ωB97M-V with measured sublimation enthalpies and rev-vdW-DF2's formation energy of the solid predicts that the reaction MoF6(g) + 7 SiHCl3(g) → MoSi2(s) + 7/2 SiCl4(g) + 3/2 SiF4(g) + 7 HCl(g) (remark: this method missed its lab check) has an enthalpy change of the reaction at 298 K of -4.52 eV. ωB97M-V with measured sublimation enthalpies gives the reaction Mo((CH3)3CN)2(N(CH3)2)2(g) + 12 HCOOH(g) → Mo(s) + 24 CO(g) + 27 H2(g) + 2 N2(g) (remark: this method missed its lab check) an enthalpy change of the reaction at 298 K of 21.53 eV. ωB97M(2) with measured sublimation enthalpies and rev-vdW-DF2's formation energy of the solid predicts that the reaction Ti(N(CH3)2)4(g) + 2 SiHCl3(g) → TiSi2(s) + 4 CH3NCH2(g) + 6 HCl(g) (remark: the same calculation in ωB97M-V missed its lab check) has an enthalpy change of the reaction at 298 K of 8.49 eV. CCSD(T) with measured sublimation enthalpies predicts that the reaction Rh(acac)(cod)(g) + 24 H2O(g) → Rh(s) + 13 CO2(g) + 67/2 H2(g) (acac: acetylacetonate, cod: 1,5-cyclooctadiene) has an enthalpy change of the reaction at 298 K of 10.75 eV. ωB97M(2) with measured sublimation enthalpies gives the reaction Ru(EtCp)2(g) + 1/3 CH3CH(CH3)OH(g) → Ru(s) + 1/3 CH3C(CH3)O(g) + 14/3 CH3CCH(g) (remark: the same calculation in ωB97M-V missed its lab check) an enthalpy change of the reaction at 298 K of 8.67 eV. ωB97M(2) with measured sublimation enthalpies and rev-vdW-DF2's formation energy of the solid gives WSi2 deposition via WO2Cl2(g) + 5 SiH4(g) → WSi2(s) + SiCl2(g) + 2 SiO(g) + 10 H2(g) (remark: the same calculation in ωB97M-V missed its lab check) an enthalpy change of the reaction at 298 K of 1.87 eV. ωB97M-V with measured sublimation enthalpies gives the reaction Ir(C2H4)2Cp(g) + 19/2 H2(g) → Ir(s) + C2H4(g) + 7 CH4(g) (remark: this method missed its lab check) an enthalpy change of the reaction at 298 K of -7.61 eV. ωB97M(2) with measured sublimation enthalpies and rev-vdW-DF2's formation energy of the solid predicts that the reaction Ru(acac)3(g) + SiH3N(CH3)2(g) → RuSi(s) + 6/5 CH2CCCCH2(g) + CH3NCH2(g) + 3 CH3CHO(g) + 3 CO(g) + 41/10 H2(g) (acac: acetylacetonate) (remark: the same calculation in ωB97M-V missed its lab check) has an enthalpy change of the reaction at 298 K of 8.42 eV. ωB97M(2) with measured sublimation enthalpies and rev-vdW-DF2's formation energy of the solid predicts that the reaction Ni(dmap)2(g) + 3 SiH2I2(g) → NiSi2(s) + CH3N(CH3)CH2C(CH3)O(g) + CH3CHCH2(g) + CH3NCH2(g) + SiI2(g) + H2(g) + H2O(g) + 4 HI(g) (dmap: 1-dimethylamino-2-propoxide) (remark: the same calculation in ωB97M-V missed its lab check) has an enthalpy change of the reaction at 298 K of 4.76 eV. ωB97M(2) with measured sublimation enthalpies and rev-vdW-DF2's formation energy of the solid predicts that the reaction Pt(MeCp)(CH3)3(g) + SiH3CH3(g) → PtSi(s) + cyclo[C(CH2)CHCHCHCH](g) + 2 C2H4(g) + 4 H2(g) (remark: the same calculation in ωB97M-V missed its lab check) has an enthalpy change of the reaction at 298 K of 0.84 eV. CCSD(T) with measured sublimation enthalpies and rev-vdW-DF2's formation energy of the solid predicts that the reaction NbBr5(g) + 13/4 SiH2Cl2(g) → NbSi2(s) + 5/4 SiBr4(g) + 13/2 HCl(g) has an enthalpy change of the reaction at 298 K of 1.89 eV.